DFT results

Crystal & Symmetry & Theory & Remark & Energy relative to the trigonal prismatic (2H) structure [meV/atom] \\
\hline
cubic ReTe$_{2}$ & Pa-3, no. 205 & PW91 & doubtful: it includes the strain energy of another functional's geometry & 59.43 \\